zinc-blende SiC, Ni on the C site (Ni_C), neutral by HSE06 (remark: from a small supercell, whose images affect the defect strongly) -> on-site force constant of Ni (softest direction) 11.9 eV/Å², on-site force constant of Ni (intermediate direction) 17.5 eV/Å², on-site force constant of Ni (stiffest direction) 32.1 eV/Å²